Computed values

We ran HISS + transition-state theory with a kT/h prefactor on a near-interface Si dangling bond with three O back-bonds at SiO2/Si-strained Si0.5Ge0.5(001) (3.6 Å into the amorphous SiO2 from interface 2, total charge 0, reaction: Si-Cl + H2O → Si-OH + HCl) (remark: one path at one site in one model; the reactants have a lower arrangement; not checked against measurements) and found that its order of magnitude, log10(k/s⁻¹), of the forward rate with zero-point vibrational energy correction at 125 °C is -2.3 and its order of magnitude, log10(k/s⁻¹), of the forward rate with zero-point vibrational energy correction at 400 °C is 4.1.
We ran HSE06 + transition-state theory with a kT/h prefactor on an unsaturated Si bond (back bonds to two Si and one O) near SiO2/Si(001), model 3 (0.7 Å into the Si from interface 2, total charge 0, reaction: Si-H + HF → Si-F + H2) (remark: one path at one site in one model; an end point may not be fully relaxed; not checked against measurements) and found that its order of magnitude, log10(k/s⁻¹), of the forward rate with zero-point vibrational energy correction at 125 °C is -2.6 and its order of magnitude, log10(k/s⁻¹), of the forward rate with zero-point vibrational energy correction at 400 °C is 4.0.
We ran HISS + transition-state theory with a kT/h prefactor on a Si dangling bond (backed by two Si and one Ge) near the interface of HfO2/SiO2 on Si0.75Ge0.25(001) strained to Si (0.4 Å into the Si0.75Ge0.25 from interface 1, the upper (001) face of Si0.75Ge0.25 against SiO2, total charge 0, reaction: Si-H + H2O → Si-OH + H2) (remark: one path at one site in one model; the molecule starts bonded to another atom; not checked against measurements) and found that its order of magnitude, log10(k/s⁻¹), of the forward rate with zero-point vibrational energy correction at 125 °C is -26.4 and its order of magnitude, log10(k/s⁻¹), of the forward rate with zero-point vibrational energy correction at 400 °C is -10.1.
When a Ge dangling bond (backed by two Si and one Ge) near the interface of SiO2 on relaxed Si0.25Ge0.75(001) (1.4 Å into the Si0.25Ge0.75 from interface 1, total charge 0, reaction: Ge-H → bare Ge + H in a nearby bond) is calculated with RPBE + transition-state theory with a kT/h prefactor (remark: one path at one site in one model; more than one step, with one saddle converged; the same calculation in HSE06 missed its lab check), the order of magnitude, log10(k/s⁻¹), of the forward rate with zero-point vibrational energy correction at 125 °C is -10.4, the order of magnitude, log10(k/s⁻¹), of the forward rate with zero-point vibrational energy correction at 400 °C is -0.6, the zero-point-corrected log10 of the reverse reaction rate in s⁻¹ at 125 °C is 7.8 and the zero-point-corrected log10 of the reverse reaction rate in s⁻¹ at 400 °C is 10.1.
When a Ge3≡Ge• dangling bond near the GeO2/Ge(001) interface (1.5 Å into the Ge from interface 2, total charge 0, reaction: Ge-H + H′2 → Ge-H′ + HH′) is calculated with r2SCAN + transition-state theory with a kT/h prefactor (remark: one path at one site in one model; not checked against measurements), the order of magnitude, log10(k/s⁻¹), of the forward rate with zero-point vibrational energy correction at 125 °C is -10.2, the order of magnitude, log10(k/s⁻¹), of the forward rate with zero-point vibrational energy correction at 400 °C is -0.5, the zero-point-corrected log10 of the reverse reaction rate in s⁻¹ at 125 °C is -10.1 and the zero-point-corrected log10 of the reverse reaction rate in s⁻¹ at 400 °C is -0.5.
We ran r2SCAN + transition-state theory with a kT/h prefactor on a Ge dangling bond (backed by three Si) near the interface of SiO2 on relaxed Si0.75Ge0.25(001) (0.5 Å into the Si0.75Ge0.25 from interface 2, total charge 0, reaction: Ge• + H2O → Ge-OH + H) (remark: one path at one site in one model; the released atom ends up bonded, not free; an end point may not be fully relaxed; not checked against measurements) and found that its order of magnitude, log10(k/s⁻¹), of the forward rate with zero-point vibrational energy correction at 125 °C is -6.9 and its order of magnitude, log10(k/s⁻¹), of the forward rate with zero-point vibrational energy correction at 400 °C is 1.4.
When oxygen vacancy near the interface of silicon (001) with HfSiO4 (0.4 Å into the amorphous HfSiO4 from interface 1, the upper (001) face of Si against HfSiO4, total charge 0, reaction: the O vacancy + H2 → 2 H on its cations) is calculated with HISS + transition-state theory with a kT/h prefactor (remark: one path at one site in one model; not checked against measurements), the order of magnitude, log10(k/s⁻¹), of the forward rate with zero-point vibrational energy correction at 125 °C is 1.7, the order of magnitude, log10(k/s⁻¹), of the forward rate with zero-point vibrational energy correction at 400 °C is 6.5, the zero-point-corrected log10 of the reverse reaction rate in s⁻¹ at 125 °C is -1.6 and the zero-point-corrected log10 of the reverse reaction rate in s⁻¹ at 400 °C is 4.5.
We ran HISS + transition-state theory with a kT/h prefactor on an O vacancy near the interface of Al2O3 on 4H-SiC(0001) (0.5 Å into the amorphous Al2O3 from interface 2, the C face, (000-1), of 4H-SiC against Al2O3, total charge +1, reaction: H in the O vacancy → the vacancy + H on a nearby anion) (remark: one path at one site in one model; the reactants have a lower arrangement; not checked against measurements) and found that its order of magnitude, log10(k/s⁻¹), of the forward rate with zero-point vibrational energy correction at 125 °C is -19.4 and its order of magnitude, log10(k/s⁻¹), of the forward rate with zero-point vibrational energy correction at 400 °C is -6.0.
We ran r2SCAN + transition-state theory with a kT/h prefactor on a Ga dangling bond (backed by three As) near the interface of Al2O3 on In0.5Ga0.5As(110) (1.2 Å into the In0.5Ga0.5As from interface 1, the upper (110) face of In0.5Ga0.5As against Al2O3, total charge 0, reaction: Ga-H + H′2 → Ga-H′ + HH′) (remark: one path at one site in one model; not checked against measurements) and found that its order of magnitude, log10(k/s⁻¹), of the forward rate with zero-point vibrational energy correction at 125 °C is 3.7, its order of magnitude, log10(k/s⁻¹), of the forward rate with zero-point vibrational energy correction at 400 °C is 7.7, its zero-point-corrected log10 of the reverse reaction rate in s⁻¹ at 125 °C is -2.7 and its zero-point-corrected log10 of the reverse reaction rate in s⁻¹ at 400 °C is 3.9.
When an N dangling bond (backed by two Si) near the interface of Si3N4 on the polar faces of Al0.25Ga0.75N (4.8 Å into the amorphous Si3N4 from interface 2, the N face, (000-1), of Al0.25Ga0.75N against Si3N4, total charge 0, reaction: N-H → bare N + H on a nearby anion) is calculated with HISS + transition-state theory with a kT/h prefactor (remark: one path at one site in one model; not checked against measurements), the order of magnitude, log10(k/s⁻¹), of the forward rate with zero-point vibrational energy correction at 125 °C is 11.0, the order of magnitude, log10(k/s⁻¹), of the forward rate with zero-point vibrational energy correction at 400 °C is 12.0, the zero-point-corrected log10 of the reverse reaction rate in s⁻¹ at 125 °C is 8.5 and the zero-point-corrected log10 of the reverse reaction rate in s⁻¹ at 400 °C is 10.5.
We ran HSE06 + transition-state theory with a kT/h prefactor on O vacancy near the amorphous HfO2/amorphous SiO2 interface (model 2) (5.3 Å into the amorphous SiO2 from interface 1, total charge 0, reaction: Si-Si + H2O → Si-OH + H-Si) (remark: one path at one site in one model; not checked against measurements) and found that its order of magnitude, log10(k/s⁻¹), of the forward rate with zero-point vibrational energy correction at 125 °C is 1.8, its order of magnitude, log10(k/s⁻¹), of the forward rate with zero-point vibrational energy correction at 400 °C is 6.5, its zero-point-corrected log10 of the reverse reaction rate in s⁻¹ at 125 °C is -20.7 and its zero-point-corrected log10 of the reverse reaction rate in s⁻¹ at 400 °C is -6.7.